HSE06 hybrid DFT predicts that the LaZnNiGe2 (100) surface in I-4m2, tetragonal (8.3 Å film) has a calculated band gap of 0.0 eV. TM gives CaRhGa3 in I4mm, tetragonal a density of states within about 0.4 eV of the Fermi level of 0.480 states/eV per atom. PET-OMat-S (machine-learned potential) predicts that a neutral cobalt monovacancy (site 3 of 3) in IrCo6Pt in Pmmm, orthorhombic (32-atom cell, from the pure elements) has a formation energy of 1.8 eV. optB88-vdW gives a substitutional hafnium impurity at the scandium site (6-fold site) in Sc8C3NS3 in R-3m, rhombohedral (1 in 16) (remark: doubtful: it includes the strain energy of another functional's geometry) a substitution energy of -0.1 eV. MACE-MPA-0 (machine-learned potential) predicts that Ge2HfTiO6 in R3m has a formation energy of -2.5 eV per atom. HSE06 hybrid DFT predicts that the alpha-AgVO3 (001) surface in C2/c, monoclinic (5.3 Å film) has an ionization potential of 7.9 eV. HSE06 hybrid DFT predicts that the RbLiBr2 (100) surface in Immm, orthorhombic (10.7 Å film) has a surface energy of 0.2 J/m². SG4 gives the (100) surface of SrCu2SiS4 in I-42m (9.2 Å film) (remark: doubtful: it includes the strain energy of another functional's geometry) a surface energy of 0.4 J/m². DFT (PBEsol) predicts that the V2Sn (101) surface in I4/mmm, tetragonal (9.1 Å film) has a calculated band gap of 0.0 eV. r2SCAN meta-GGA gives the Mn2AsSb (11-20) surface in P-6m2, hexagonal (7.5 Å film) a surface energy of 0.9 J/m². SCAN+rVV10 gives neutral boron in an interstitial position in SrPdSb in P63/mmc, hexagonal (24-atom cell, from the pure elements) (remark: doubtful: it includes the strain energy of another functional's geometry) a formation energy of 1.6 eV. BEEF-vdW gives Co2Pt2NiRh2 in Pm, monoclinic (remark: doubtful: it includes the strain energy of another functional's geometry) an energy of mixing from Co2Pt2Ni3 and Co2Pt2Rh3 in the R3m structure of 11.41 meV/atom. MACE-MPA-0 (machine-learned potential) gives Co5Ni4Cu3 in Cm, monoclinic a shear modulus (Hill average) of 78.97 GPa, a Young's modulus (Hill average) of 206.1 GPa, a Poisson's ratio (Hill average) of 0.305, a longitudinal speed of sound in a polycrystal of 5.623 km/s, a transverse speed of sound in a polycrystal of 2.978 km/s and an elastic Debye temperature of 443.0 K. DD-PBE0 predicts that Rb2Zn3O4 in C2/c, monoclinic has a calculated widest gap near the Fermi level of 4.122 eV and a calculated gap between filled and empty levels of 4.122 eV. HSE12 predicts that a (001) film of CaPtH4 (about 10 Å thick (on the ordered crystal's own axes)) has an ionization potential of 7.0 eV. HSE06 hybrid DFT gives galena (PbS) in Fm-3m, cubic a calculated widest gap near the Fermi level of 0.829 eV and a calculated gap between filled and empty levels of 0.829 eV. In experiments on it, the band gap is 0.41 eV (direct). r2SCAN meta-GGA gives Ag substituting for Cu in SrCu4As2 in P42/mnm (1 in 16) a substitution energy of 0.1 eV. MS1 predicts that a substitutional aluminum impurity at the gold site in A15 V3Au (1 in 8) (remark: doubtful: it includes the strain energy of another functional's geometry) has a substitution energy of -0.5 eV. r2SCAN meta-GGA gives the RbNa2H3 (100) surface in Immm, orthorhombic (7.6 Å film) an ionization potential of 4.2 eV. HSE06 hybrid DFT predicts that the Ru2PtAg (11-20) surface in R3m, rhombohedral (6.8 Å film) has a work function of 4.4 eV. r2SCAN+D3(BJ)-ATM predicts that a neutral lanthanum-on-thallium antisite (site 1 of 2) in RbLaTl2I6 in R3, rhombohedral (30-atom cell, from the pure elements) (remark: doubtful: it includes the strain energy of another functional's geometry) has a formation energy of -0.3 eV. HISS predicts that the (100) surface of Ti2IrSi2 in P4/mbm (12.2 Å film) has a density of states within about 0.2 eV of the Fermi level of 0.316 states/eV per atom. r2SCAN meta-GGA gives N substituting for O (next to 2 Cd, 1 Mg and 1 Zn) in MgCdZn2O4 in Pm (25% N) a lattice constant a of 5.462 Å, a lattice constant b of 3.219 Å, a lattice constant c of 5.893 Å, a mean distance from the doped site to its 4 nearest neighbours of 2.058 Å and a change in volume per atom of 0.530 %. DFT (PBEsol) predicts that YLuO3 in Pnma, orthorhombic has a formation energy of -3.6 eV per atom.